Computed values

[AM05] cubic Co4 Cu1 Zr1 in F-43m, #216: magnetic moment per atom = 0.70 μB/atom
[HSE06] hexagonal Mo2 Ni1 Ru3 in P-6m2, #187: magnetic moment per atom = 0.15 μB/atom